First-principles data

Zn on N's site in Nb4N3 (I4/mmm) (the lowest of the inequivalent sites) was studied in PBEsol on r2SCAN geometries (remark: not checked against measurements), where its heat of solution of zinc (references: bulk Zn, N$_2$) equals 6.53 eV. Al-site Ru in Ni$_2$Al$_3$ (P-3m1) (lowest-energy inequivalent site, rich limits bounded by the elemental phases or spontaneous vacancy formation, competing compounds not considered) was studied in RPBE on r2SCAN geometries (remark: not checked against measurements), where its defect formation energy of dissolved Ru, Ni-rich chemical potentials, bulk Ru reference equals 0.90 eV and its defect formation energy of dissolved Ru, Al-rich chemical potentials, bulk Ru reference equals 1.89 eV. an extra V atom in amorphous Ni55W45 (relaxed from the largest voids, mean over sites) was studied in r2SCAN (remark: not checked against measurements; a learned potential made the glass), where its solution energy relative to bulk V equals -0.24 eV and its solution energy at the easiest hop's saddle against bulk V equals 2.20 eV. Within PBEsol on r2SCAN geometries, Ir on Si's site in CoSi2 (Fm-3m) (rich limits set by the pure elements or spontaneous vacancies, ignoring other compounds) (remark: not checked against measurements) is found to have a defect formation energy of dissolved Ir, Co-rich chemical potentials, bulk Ir reference of 0.14 eV and a defect formation energy of dissolved Ir, Si-rich chemical potentials, bulk Ir reference of 1.01 eV. C-site Ag in Mo$_2$C (Pbcn) was studied in RPBE on r2SCAN geometries (remark: not checked against measurements), where its heat of solution of silver (references: bulk Ag, diamond-phase carbon) equals 7.31 eV. Within RPBE on rescaled r2SCAN geometries, interstitial He in RhSi (Pnma) (most stable site, He next to 4 Si and 5 Rh, He taken from He gas) (remark: not checked against measurements) is found to have a solution energy without ZPE correction of 3.76 eV and an impurity solution energy after r2SCAN zero-point correction of 3.89 eV. N-site Pt in MoN (Pnma) (Δμ$_i$ ≤ 0 and vacancy E$_f$ ≥ 0 as the only bounds on the rich limits, no limits from other compounds) was studied in PBEsol on r2SCAN geometries (remark: not checked against measurements; the perfect host can distort, which makes this less sure), where its defect formation energy of dissolved Pt, Mo-rich chemical potentials, bulk Pt reference equals 4.84 eV and its defect formation energy of dissolved Pt, N-rich chemical potentials, bulk Pt reference equals 5.91 eV. Within RPBE on r2SCAN geometries, C-site Fe in TiC (Fm-3m) (remark: not checked against measurements) is found to have a heat of solution of iron (references: bulk Fe, diamond-phase carbon) of 4.44 eV. Si-site Na in ZrSi$_2$ (Cmcm) (lowest-energy inequivalent site, rich limits bounded by the elemental phases or spontaneous vacancy formation, competing compounds not considered) was studied in r2SCAN (remark: not checked against measurements), where its defect formation energy of dissolved Na, Zr-rich chemical potentials, bulk Na reference equals 0.94 eV and its defect formation energy of dissolved Na, Si-rich chemical potentials, bulk Na reference equals 1.73 eV. Within r2SCAN, interstitial Sb in Ti2CN (I41/amd) (an ordered alloy) (remark: not checked against measurements; it pushes an atom of N off its site) is found to have a solution energy of Sb relative to bulk Sb of 12.40 eV. interstitially incorporated La in amorphous Al$_3$O$_3$N (charge state +1, E$_F$ at midgap, averaged over the lowest-energy site of each cell) was studied in PBEsol on r2SCAN geometries (remark: not checked against measurements; a learned potential made the glass), where its solution energy relative to bulk La equals -1.01 eV and its solution energy relative to an isolated La atom equals -5.75 eV. Within PBEsol on r2SCAN geometries, Mg in an interstitial position in Ti$_2$AlC (P6$_3$/mmc) (remark: not checked against measurements; it pushes an atom of Al off its site) is found to have a solution energy of Mg relative to bulk Mg of 1.96 eV.